Task: estimate the r²SCAN result for Sc6MgRu5 (Immm).
Answer: field gradient Vzz (Mg) 0.81 ×10²¹ V/m², field gradient's asymmetry (Mg) 0.36, quadrupole coupling size (Mg) 3.88 MHz and highest NQR line (Mg) 1.14 MHz